Relaxed structures from a DFT study of these cases:
- interstitial P in Mo3Si (Pm-3n)
- a neutral Mo vacancy in Mo3Si (Pm-3n)
- P trapped at a vacancy of Mo in Mo3Si (Pm-3n)
- a neutral Si vacancy in Mo3Si (Pm-3n)
- P trapped at a vacancy of Si in Mo3Si (Pm-3n)
- P migration by the interstitial mechanism in Mo3Si (Pm-3n)

They can include metastable forms, forms that only their symmetry keeps from distorting, and reference structures, such as a clean host or a free molecule. Many lattices were held, and may come from another functional. Learned potentials proposed many of the starting structures, and made any amorphous part.

A supercell (96 Mo, 1 P and 31 Si atoms), relaxed in r2SCAN:
128
Lattice="9.778 0 9.778 0 9.778 9.778 0 -9.778 9.778" pbc="T T T"
Mo 1.22 0 2.436
Mo 2.441 -1.222 4.887
Si 4.887 0 4.889
Mo 2.442 1.222 4.886
Mo 1.22 -4.891 7.335
Si 2.443 -2.445 7.333
Mo 1.22 0 7.333
Mo 3.664 0 7.333
Mo 6.109 0 7.331
Si 2.443 2.445 7.333
Mo 1.22 4.892 7.334
Mo 4.889 -2.443 8.556
Mo 4.889 2.444 8.556
Mo 2.446 -6.111 9.778
Si 4.887 -4.889 9.778
Mo 2.443 -3.666 9.778
Mo 2.444 -1.221 9.778
Mo 7.339 -1.222 9.778
Si 4.894 0 9.777
P 9.776 -0.001 9.778
Mo 2.443 1.222 9.778
Mo 7.34 1.223 9.778
Mo 2.444 3.666 9.778
Si 4.888 4.889 9.778
Mo 2.445 6.111 9.778
Mo 4.889 -2.443 11
Mo 4.89 2.444 11
Mo -0.001 7.342 11
Si 2.444 -7.333 12.223
Mo 1.22 -4.891 12.221
Mo 3.666 -4.889 12.222
Mo 6.109 -4.889 12.222
Si 2.443 -2.445 12.223
Si 7.331 -2.446 12.224
Mo 1.22 0 12.223
Mo 3.664 0 12.223
Mo 6.109 0 12.225
Mo 8.555 0 12.214
Si 2.443 2.446 12.223
Si 7.331 2.446 12.224
Mo 1.22 4.892 12.222
Mo 3.666 4.89 12.222
Mo 6.109 4.889 12.222
Si 2.444 7.333 12.223
Mo 4.887 -7.333 13.445
Mo 4.888 -2.444 13.445
Mo 9.776 -2.447 13.445
Mo 4.888 2.445 13.445
Mo 9.776 2.447 13.445
Mo 4.887 7.334 13.445
Mo 2.442 -6.111 14.667
Mo 7.332 -6.111 14.667
Si 4.887 -4.889 14.667
Si 9.776 -4.889 14.667
Mo 2.443 -3.666 14.667
Mo 7.332 -3.666 14.667
Mo 2.442 -1.222 14.669
Mo 7.333 -1.222 14.665
Si 4.887 0 14.667
Si 9.776 0 14.659
Mo 2.442 1.222 14.669
Mo 7.333 1.222 14.665
Mo 2.442 3.667 14.667
Mo 7.332 3.667 14.667
Si 4.887 4.889 14.667
Si 9.776 4.889 14.667
Mo 2.443 6.112 14.667
Mo 7.332 6.112 14.667
Mo 4.888 -7.333 15.889
Mo 4.887 -2.444 15.889
Mo 9.776 -2.444 15.89
Mo 4.887 2.445 15.889
Mo 9.776 2.445 15.89
Mo 4.888 7.334 15.889
Si 7.331 -7.332 17.11
Mo 3.666 -4.888 17.112
Mo 6.109 -4.889 17.112
Mo 8.555 -4.891 17.113
Si 2.444 -2.445 17.11
Si 7.332 -2.445 17.111
Mo 1.22 0 17.12
Mo 3.666 0 17.109
Mo 6.111 0 17.111
Mo 8.555 0 17.111
Si 2.444 2.446 17.11
Si 7.332 2.445 17.111
Mo 3.666 4.889 17.112
Mo 6.109 4.889 17.112
Mo 8.555 4.892 17.113
Si 7.33 7.333 17.11
Mo 9.777 -7.342 18.334
Mo 4.885 -2.443 18.334
Mo 9.776 -2.445 18.334
Mo 4.885 2.444 18.334
Mo 9.776 2.445 18.334
Mo 9.777 7.342 18.334
Mo 7.329 -6.111 19.556
Si 9.776 -4.896 19.556
Mo 7.332 -3.665 19.556
Mo 2.437 -1.222 19.556
Mo 7.332 -1.221 19.556
Si 4.881 0.001 19.556
Si 9.776 0 19.556
Mo 2.435 1.223 19.556
Mo 7.332 1.222 19.556
Mo 7.331 3.666 19.556
Si 9.776 4.896 19.556
Mo 7.33 6.111 19.556
Mo 9.777 -7.342 20.778
Mo 4.885 -2.443 20.778
Mo 9.776 -2.445 20.778
Mo 4.885 2.444 20.778
Mo 9.776 2.445 20.778
Mo 8.555 -4.891 21.999
Si 7.332 -2.445 22.001
Mo 3.666 0 22.003
Mo 6.111 0 22.001
Mo 8.555 0 22.001
Si 7.332 2.445 22.001
Mo 8.555 4.892 21.999
Mo 9.776 -2.445 23.222
Mo 9.776 2.445 23.222
Mo 7.333 -1.222 24.447
Mo 7.333 1.222 24.447
Si 9.776 0 24.452
Mo 9.776 -2.447 25.667
Mo 9.776 2.447 25.667
Mo 8.555 0 26.898
